According to DFT-r2SCAN, interstitial O atom at an edge-type threading dislocation (a-type) in C1 Si1 [P63mc, No. 186] (4H polytype, b = 1/3⟨11-20⟩, line direction [0001], slip plane (1-100), lowest-energy core found, defect spacing 10.1 Å along the line) (remark: this method missed its lab check in Si; the clean core has a lower form, which was corrected for; may not be converged with the cell's size; a better reconstructed core would probably bind less) has a binding energy to the dislocation (positive if they attract, Fermi level at mid-gap, charge +1 at the core and 0 in the bulk) of 6.57 eV and a binding energy to the dislocation (positive if they attract, charge 0) of 6.59 eV.